Compound; Method; Remark; Segregation energy referenced to the solute's lowest-energy site in bulk Rh (negative values favor segregation) [eV]
O solute diffusion along the fcc-Rh Σ7 (321)/[-111] symmetric tilt GB; GGA-PBEsol; the same calculation in r2SCAN missed its lab check; -1.22